Simulation summary

Formula	Symmetry	Case	lab value	Method	Remark	Result
Ba₂LaNbO₆	C2/m, no. 12	Ni at the Nb position, 1 in 4	-	r²SCAN	-	substitution energy E_sub 9.68 eV
MgY2HfO6	P21/c	(010) surface, 11.3 Å film	-	PBEsol	-	γ_surf 1.41 J/m2
Ga₄NP₂As	Cm, no. 8	(010) surface plane, 3.7 Å film	-	LDA	-	E_vac − E_VBM 5.86 eV
Ti4AlN3	P63/mmc	B substituting for N (site 2 of 2), 4.17% B	-	HSE06	doubtful	net magnetic moment of the simulation cell (spin only) 0.500 μB; maximum site-projected spin moment 0.086 μB
TaNbN₂	P-3m1, no. 164	neutral missing Nb atom, 36-atom cell	-	optB88-vdW	-	D(E) averaged from about 0.4 eV below to about 0.4 eV above EF 0.340 states/eV per atom
D019 Ti3Sn	P63/mmc	Ir substituting for Sn, 1 in 6	-	vdW-DF3-opt2	-	D(E) averaged from about 0.4 eV below to about 0.4 eV above EF 1.264 states/eV per atom
Mg₈RuRh₃Ir₂Au₂	Pm, no. 6	-	-	PET-OMAD-S (machine-learned potential)	-	bulk modulus B 124 GPa
cubic HfV₂O₇	Pa-3, no. 205	Ge at the O position (next to 2 V), 1 in 28	-	DD-r2SCANH	doubtful	calculated largest energy gap near the Fermi level 2.384 eV
Ba₃Pt₇Pd₂	C2/m, no. 12	neutral missing Pt atom (7-fold site), 36-atom cell	-	r²SCAN	-	D(E) averaged from about 0.4 eV below to about 0.4 eV above EF 0.503 states/eV per atom
MgTiF6	P-31c	In substituting for Ti, 1 in 6	-	r²SCAN	-	unit-cell edge length a 4.951 Å; unit cell dimension c 9.223 Å; mean distance between the dopant and its 6 nearest neighbours 2.071 Å; volumetric strain based on volume per atom 1.826 %
Sc₆CuTe₂	P-62m, no. 189	S at the Te position, 1 in 6	-	r2SCAN+SOC	-	substitution energy E_sub -0.46 eV
Y₃Cu₂AgAl₃	P-6, no. 174	-	-	PET-MAD-S 1.6 (machine-learned potential)	-	formation energy from the elements -0.49 eV atom⁻¹
KOsOBr₄	C2/m, no. 12	-	-	HSE06+D3(BJ)	-	calculated bandgap 0.00 eV
CaLa₂CSn	P2/m, no. 10	Ga at the Sn position, 1 in 6	-	r²SCAN	-	D(E) averaged from about 0.4 eV below to about 0.4 eV above EF 0.441 states/eV per atom
epsilon1-Cu₃Ge	Pmmn, no. 59	(001) surface plane, 9.0 Å film	Cu3Ge (Pmmn): work function = 4.47 eV (epitaxial film on sapphire, average value, Kelvin probe force microscopy)	HSE06	-	work function Φ 4.58 eV
Na₄GaI₅	C2/m, no. 12	(100) surface plane, 13.1 Å film	-	PBEsol	-	conduction band minimum below the vacuum level 2.16 eV
Sb8Se5STe6	Cm	-	-	HSE06+D3(BJ)	-	calculated bandgap 0.50 eV
In₃AsS₃	P1, no. 1	-	-	vdW-DF3-opt2	-	calculated gap between the highest occupied and lowest unoccupied levels 0.150 eV
TaPt	Cmcm, no. 63	(110) surface plane, 8.1 Å film	-	PBEsol	-	work function Φ 4.33 eV
MgYScPd₃	I4/mmm, no. 139	-	-	vdW-DF2	-	formation energy from the elements -0.89 eV atom⁻¹
B₅N₄P	I-4, no. 82	-	-	LDA	-	calculated smallest direct gap 3.604 eV
ZrTiAs2	R3m	-	-	MS-B86bl	doubtful: it includes the strain energy of another functional's geometry	formation energy from the elements -1.02 eV atom⁻¹
BeZn₄S₅	I-4m2, no. 119	-	-	sX-LDA	-	calculated bandgap 3.55 eV
KAuSe	Cmcm, no. 63	(010) surface plane, 8.1 Å film	-	HSE06	-	E_vac − E_VBM 5.04 eV